r2SCAN with a full core hole run on amorphous In-Ga oxide (In:Ga = 2:1), O atom (neighbours In at 2.05 Å (which has 5 O), In at 2.06 Å (5 O), In at 2.16 Å (6 O); 2.6 Å from the defect) at an O vacancy (charge +2; the missing O was bonded to 4 In; nearest metals In at 2.3 Å, In at 2.4 Å, In at 2.5 Å, In at 2.8 Å and In at 3.0 Å), 1 eV broadening, energy scale calibrated to ZnO's measured peak (remark: not checked against measurements; a learned potential made the glass) finished: peak cross-section of the O K-edge absorption (1st of 4 peaks) = 0.96 Mb, peak cross-section of the O K-edge absorption (2nd of 4 peaks) = 0.58 Mb, peak cross-section of the O K-edge absorption (3rd of 4 peaks) = 0.62 Mb, peak cross-section of the O K-edge absorption (4th of 4 peaks) = 0.42 Mb
r²SCAN run on amorphous Ga-Zn oxide (Ga:Zn = 1:1), O atom (bonded to 2 Ga and 1 Zn; 3.62 Å from the defect) at an O vacancy (charge +2; the missing O was bonded to 2 Ga and 2 Zn; nearest metals Ga at 1.8 Å, Ga at 2.0 Å, Zn at 2.1 Å, Zn at 2.6 Å and Zn at 3.4 Å) (remark: not checked against measurements; a learned potential made the glass; without the cell's charged background, about 0.2 eV higher per unit of positive charge; with the core hole its sign may differ) finished: initial-state O 1s binding-energy shift (relative to its element's mean in the defect-free film) = 0.55 eV, initial-state O 1s binding-energy shift (relative to the same atom without the defect) = 0.16 eV
harmonic transition-state theory on r2SCAN+rVV10//rev-vdW-DF2 run on dissociation of adsorbed SiH3SiH2 into adsorbed SiH3 and SiH2 on the Ru/Si-terminated (110) surface of CsCl-structured RuSi bearing 8.2 Si atoms per nm², lateral cell area: 0.97 nm² (remark: the same calculation in rev-vdW-DF2 missed its lab check on clean surfaces' barriers; the surface itself rearranges; an adsorbed state may be short-lived) finished: log10 of the forward rate constant in s⁻¹ (200 °C) = 8.5, log10 of the forward rate constant in s⁻¹ (300 °C) = 9.0, log10 of the forward rate constant in s⁻¹ (400 °C) = 9.2
LAK ΔSCF on r2SCAN geometries run on a-InGaZnO (In:Ga:Zn = 10:1:1), Ga atom (neighbours O at 1.82, 1.85 and 1.91 Å; H at 1.63 Å; nearest metal In at 3.09 Å; 1.63 Å from the defect) at an O vacancy holding one H (charge +1; as H on metal; the missing O was bonded to 2 In and 1 Ga; nearest metals Ga at 2.0 Å, In at 2.3 Å, In at 2.7 Å, Zn at 3.7 Å and Ga at 3.8 Å) (remark: not checked against measurements; a learned potential made the glass; without the cell's charged background, about 0.2 eV higher per unit of positive charge) finished: core-level Ga 2p binding-energy shift (relative to its element's mean in the defect-free film) = 0.71 eV
HISS run on H at an interstitial site near the interface between (1-100)-oriented 4H-SiC and its SiO2 overlayer, 1.8 Å into the 4H-SiC from interface 2, bonded to 1 Si at charge +1, bonded to 1 Si at charge -1, Fermi level at the VBM of 4H-SiC, against H2 molecules (remark: one site in one model; includes a wider rearrangement of the stack; involves a charge that breaks a bond of the interface's own; the defect moves or rebonds away from this site; not checked against measurements) finished: formation energy (charge 0) = 1.19 eV, formation energy (charge -1) = 3.69 eV
rev-vdW-DF2//r2SCAN+rVV10 run on hydroxylated (010) surface of β-Ga2O3 with terminal and bridging OH densities of 5.8 and 5.8 nm⁻², respectively, reaction O-H* + Sn(OMe)4 → O-Sn(OMe)3* + MeOH (first ligand exchange), lateral cell area of 1.37 nm² (remark: not checked against measurements) finished: reaction energy (from the separated reactants to the separated products) = -0.65 eV, reaction energy (from the separated reactants to the separated products, at the best site found) = -2.43 eV, reaction energy (from the separated reactants to the adsorbed products, before desorption) = -1.92 eV, desorption energy of the gaseous product = 1.27 eV
PBEsol on HSE06 geometries run on rock-salt magnesium monoxide, (Va_Mg + Ga_Mg) complex, charge 0, spin 1/2, about Cs symmetry, nucleus: Ga with 6 O at 1.95 to 2.13 Å, part of the defect, 4.6 Å from the atom with the most spin (remark: HSE06, which gave the structure, may spread the hole too far; the isotropic part lacks core polarization) finished: isotropic ⁶⁹Ga hyperfine coupling a = -2.90 MHz, axial ⁶⁹Ga hyperfine coupling b (A∥ = a + 2b) = 0.28 MHz
transition-state theory on r2SCAN+rVV10 run on hydrogenated amorphous silicon carbide (SiC:H) with 42% H (modelled as Si40C44H60), reaction Si-H + CH3OH → Si-OCH3 + H2 of one molecule with one Si-H bond, at one 1.5 Å bond picked for a low transition state and for a low product, with the attacked Si bonded to 1 H and 3 C, and the leaving H to 1 Si (remark: not checked against measurements; the glass is a bond-switching model; no tunnelling or back reaction) finished: log10 of the prefactor in s⁻¹ (including the zero-point term, 25 °C) = 14.8, log10 of the rate constant in s⁻¹ (once the molecule is beside the bond, 400 °C) = 1.7, log10 of the rate per bond in s⁻¹ (in equilibrium with the gas at 1 bar, 400 °C) = -5.7, log10 of the prefactor in s⁻¹ (including the zero-point term, 400 °C) = 13.6, log10 of the rate constant in s⁻¹ (once the molecule is beside the bond, 900 °C) = 6.4, log10 of the rate per bond in s⁻¹ (in equilibrium with the gas at 1 bar, 900 °C) = -1.2